Computed values

Compound	Space group	Theory	Ionisation energy [eV]
lutetium nitride(100) surface	Fm-3m	DFT (r2SCAN)	3.3
Pa3O4N2Br(0001) surface	R-3m	DFT (PBE)	6.9